Crystal	Case	Method	Remark	Result
pristine Cu(111)	reaction [C6H6N]* + HfCp2Cl2 → Cl* + [C6H6N]Hf(C5H5)2Cl (HfCp2Cl2 = dichlorobis(cyclopentadienyl)hafnium) at a full inhibitor layer of aniline (bound by aniline → C6H6N* + ½ H2; 5.4 per nm²), less one molecule per cell,, 1.48 nm² cell	rev-vdW-DF2//r2SCAN+rVV10	not checked against measurements; a surface atom is drawn up, over an unknown barrier; an inhibitor lifts off the surface, over an unknown barrier; an unconfirmed saddle	transition-state energy (relative to the separated reactants) 1.63 eV; activation barrier (from the adsorbed state) 2.22 eV
amorphous HfO2 surface bearing 6.7 OH groups per nm²	reaction O-[C5H13O2Si]* + Hf(NMe2)4 → O-Hf(NMe2)3* + [C5H13O2Si]NMe2* (Hf(NMe2)4 = tetrakis(dimethylamido)hafnium) at a full inhibitor layer of trimethoxy(propyl)silane (bound by Si(nPr)(OMe)3 + H* → SiC5H13O2* + CH4O; 2.5 per nm²), 1.19 nm² cell	rev-vdW-DF2//r2SCAN+rVV10	not checked against measurements; from a constrained structure, not a true saddle; one patch of a glass that a learned potential made	transition-state energy (relative to the separated reactants) 2.90 eV; activation barrier (from the adsorbed state) 3.48 eV
Al2O3 (amorphous)	reaction Al-O + H2O → Al-OH + H-O of one molecule with one Al-O bond, at one 1.79 Å bond picked as typical, with the attacked Al bonded to 4 O, and the leaving O to 3 Al at angles of 125° and 134° to the bond	PBE0-D3(BJ) on r2SCAN+rVV10 geometries	barely checked against measurements; a learned potential made the glass; other bonds change too; probably about 0.2 eV too low, to judge by coupled cluster on molecules; the search is unsure in glasses with a metal; the attacked bond doesn't fully break	transition-state energy (relative to the free gas and the empty glass) 2.11 eV
amorphous SiO2 surface bearing 4.1 OH groups per nm²	reaction O-H* + HfCp(NMe2)3 → O-Hf(C5H5)(NMe2)2* + HNMe2 (HfCp(NMe2)3 = (cyclopentadienyl)tris(dimethylamido)hafnium) at a full inhibitor layer of (dimethylamino)trimethylsilane (bound by SiMe3(NMe2) + H* → SiC3H9* + C2H7N; 2.8 per nm²), 1.45 nm² cell	ωB97M-V//r2SCAN+rVV10	not checked against measurements; from a constrained structure, not a true saddle; one patch of a glass that a learned potential made; the slab has a lower form	transition-state energy (relative to the separated reactants) 1.08 eV; activation barrier (from the adsorbed state) 1.84 eV; shift of the transition-state energy by the inhibitor (inhibited less uninhibited surface, each at its best site) 2.79 eV
a-Si3N4 with 4.3 NH2/nm² and 4.3 NH/nm²	reaction Ru(tmm)(CO)3 → Ru(tmm)(CO)2* + CO (Ru(tmm)(CO)3 = tricarbonyl(trimethylenemethane)ruthenium) at a full inhibitor layer of 1,2,4-triazole (bound by triazole + NH2* → C2H2N3* + NH3; 3.4 per nm²), less one molecule per cell,, 1.16 nm² cell	ωB97M-V//r2SCAN+rVV10	not checked against measurements; its edge-sharing tetrahedra may be unusually reactive; one patch of a glass that a learned potential made; the slab has a lower form	transition-state energy (relative to the separated reactants) 0.92 eV; activation barrier (from the adsorbed state) 1.78 eV; shift of the transition-state energy by the inhibitor (inhibited less uninhibited surface, each at its best site) 0.07 eV; reaction energy (from the separated reactants to the adsorbed products) 0.15 eV; reaction energy (from the separated reactants to the separated products) 0.44 eV
bare W(110)	reaction SiH3(NSi2H6) → SiH2(NSi2H6)* + H* at a full inhibitor layer of (dimethylamino)trimethylsilane (bound by SiMe3(NMe2) → SiC5H14N* + ½ H2; 2.0 per nm²), 1.48 nm² cell	optB88-vdW//r2SCAN+rVV10	not checked against measurements; the inhibitors move aside, over an unknown barrier	transition-state energy (relative to the separated reactants) -2.38 eV; activation barrier (from the adsorbed state) 0.01 eV; shift of the transition-state energy by the inhibitor (inhibited less uninhibited surface, each at its best site) 2.98 eV; reaction energy (from the separated reactants to the adsorbed products) -2.72 eV
clean TiN(100) surface	reaction Hf(NMe2)4 → C8H23HfN4* + H* (by C-H scission, on the surface's metal atoms; Hf(NMe2)4 = tetrakis(dimethylamido)hafnium) at a full inhibitor layer of butanethiol (bound by BuSH → C4H9S* + ½ H2; 5.6 per nm²), 1.78 nm² cell	rev-vdW-DF2//r2SCAN+rVV10	not checked against measurements; from a constrained structure, not a true saddle; the inhibitors move aside, over an unknown barrier; the reference layer relaxed to a lower form	transition-state energy (relative to the separated reactants) 5.29 eV; shift of the transition-state energy by the inhibitor (inhibited less uninhibited surface, each at its best site) 6.80 eV
amorphous TiO2 with 4.1 OH per nm²	reaction O-H* + Ru(tmm)(CO)3 → O-Ru(CO)3(tmm·H)* (Ru(tmm)(CO)3 = tricarbonyl(trimethylenemethane)ruthenium) at a full inhibitor layer of butanethiol (bound by BuSH + OH* → C4H9S* + H2O; 2.7 per nm²), 1.46 nm² cell	HSE06-D3(BJ)//r2SCAN+rVV10	not checked against measurements; a higher saddle may lie on the way; a surface atom is drawn up, over an unknown barrier; an unconfirmed saddle; one patch of a glass that a learned potential made	transition-state energy (relative to the separated reactants) 1.04 eV; activation barrier (from the adsorbed state) 1.87 eV; shift of the transition-state energy by the inhibitor (inhibited less uninhibited surface, each at its best site) 0.82 eV
pristine Ru(0001)	reaction [C2F3O2]* + Ru(EtCp)2 → EtCp* + [C2F3O2]Ru(EtCp)* (Ru(EtCp)2 = bis(ethylcyclopentadienyl)ruthenium) at a full inhibitor layer of CF3COOH (bound by CF3COOH → C2O2F3* + ½ H2; 6.3 per nm²), less one molecule per cell,, 1.57 nm² cell	r2SCAN+rVV10	not checked against measurements; from a constrained structure, not a true saddle	transition-state energy (relative to the separated reactants) 4.27 eV; activation barrier (from the adsorbed state) 5.21 eV
amorphous Ta2O5 surface bearing 4.7 OH groups per nm²	reaction O-[C3H9Si]* + HfCl4 → O-HfCl3* + [C3H9Si]Cl at a full inhibitor layer of (dimethylamino)trimethylsilane (bound by SiMe3(NMe2) + H* → SiC3H9* + C2H7N; 3.9 per nm²), 1.27 nm² cell	ωB97M-V//r2SCAN+rVV10	not checked against measurements; a higher saddle may lie on the way; one patch of a glass that a learned potential made; the slab has a lower form	transition-state energy (relative to the separated reactants) 2.02 eV; activation barrier (from the adsorbed state) 2.50 eV
pristine Mo(110)	reaction Mo(NtBu)2(NMe2)2 → Mo(NtBu)2(NMe2)* + NMe2* (Mo(NtBu)2(NMe2)2 = bis(tert-butylimido)bis(dimethylamido)molybdenum) at a full inhibitor layer of pyridine (bound by pyridine → C5H4N* + ½ H2; 4.6 per nm²), 1.54 nm² cell	r2SCAN+rVV10	not checked against measurements; from a constrained structure, not a true saddle	transition-state energy (relative to the separated reactants) 3.82 eV; activation barrier (from the adsorbed state) 4.61 eV; shift of the transition-state energy by the inhibitor (inhibited less uninhibited surface, each at its best site) 8.48 eV